DFT results

crystal  system  theory  remark  Ru-P distance in the transition state (breaking bond) [Å]  magnitude of the transition state's imaginary frequency (rigid slab) [cm-1]  net Bader charge on the adsorbate in the transition state [e]  zero-point correction to the forward barrier [eV]
Ru(PF₃)₅(ads) → Ru(PF₃)₄(ads) + PF₃(ads) on O-covered Ru(0001), initial O coverage 5.0 atoms nm⁻²  supercell area of 1.59 nm²  rev-vdW-DF2  the barrier may be too high, as the path starts above the reactants' lowest state; further bonds break past the saddle  3.02  133  -0.24  -0.08